monoclinic MgS2O6 (space group P21/c); DFT-r2SCAN; calculated band gap 6.29 eV